Computed values

| Formula | Space group | System | Theory | Remark | Result |
|---|---|---|---|---|---|
| CeCoGe3 | I4mm | - | DFT (r2SCAN) | - | lowest optical phonon frequency at Γ (imaginary shown as negative) 104.3 cm^-1 |
| hexagonal KIF2 | P63/mmc | -1.5% (10-10) biaxial strain | DFT (PBEsol) | without LO-TO splitting | maximum zone-center phonon frequency (no LO-TO splitting) 473 cm^-1 |
| CrGa2O4 | P-3m1 | - | r2SCAN+rVV10 | - | density ρ 5.343 g/cm^3; nearest-neighbor distance averaged over all atoms 1.912 angstrom; unit-cell parameter a 3.156 angstrom; unit-cell parameter c 9.205 angstrom; average distance from the O site to its first coordination shell 1.971 angstrom |
| As2SiO5 | Cmc21 | - | DFT (r2SCAN) | - | static dielectric constant κ 9.3 |